Calculated properties

1. Al3Ti [I4/mmm, No. 139], Cl randomly substituted for Al, D022 structure, 6.2 per 100 lattice sites, or 8% of the Al sites: PBEsol smallest nearest-neighbour separation between chlorine atoms 2.81 Å, closest Cl···Ti contact 2.38 Å, closest Cl···Al contact 2.53 Å, smallest nearest-neighbour separation between titanium atoms 3.24 Å, closest Ti···Al contact 2.61 Å, smallest nearest-neighbour separation between aluminum atoms 2.58 Å